Computed values

HSE06 predicts that V_O with 2 added H near the a-La₂O₃/a-SiO₂ interface (depth in a-SiO₂ = 1.6 Å, relative to interface 1) (remark: one site in one model; not checked against measurements) has a binding energy (positive if bound) relative to 2 separate atoms of interstitial H 3.5 Å into the amorphous SiO2 (Fermi level at the CBM of amorphous La2O3) of -0.44 eV.